Calculated properties

Formula, Space group, System, Method, Remark, Net spin moment of the cell [μB], Largest spin moment on one atom [μB]
ZnN6, P1, "neutral Cl interstitial, 28-atom cell", r2SCAN, -, 1, 0.137
CoGeTe, Pbca, "neutral Te-on-Ge antisite, 24-atom cell", optPBE-vdW, doubtful, 0.329, 0.095